Task: estimate the r2SCAN result for LiLa2NbO6 (space group R3) (remark: doubtful).
Answer: conduction-band effective mass 2.14 m_e

Task: estimate the PBEsol+D3(BJ) result for LiAgAl2Se3Te (space group No. 1).
Answer: conduction-band effective mass 0.18 m_e

Q: What does LDA+U give for Al6TeO12 (space group No. 148)?
A: The conduction-band effective mass is 0.56 m_e.

Q: What does LDA+U give for Mg3In2Se6 (space group No. 146)?
A: The conduction-band effective mass is 0.14 m_e.

Task: estimate the HSE06 result for In2BiSbO8 (space group No. 71).
Answer: conduction-band effective mass 0.19 m_e

Task: estimate the r2SCAN result for PtSnS (space group Pca21).
Answer: conduction-band effective mass 0.22 m_e

Q: What does r²SCAN+rVV10 give for Pt2GeO6 (space group No. 12)?
A: The conduction-band effective mass is 0.91 m_e.

Q: What does WC give for PbSi5C6 (space group No. 25) (remark: doubtful)?
A: The conduction-band effective mass is 0.29 m_e.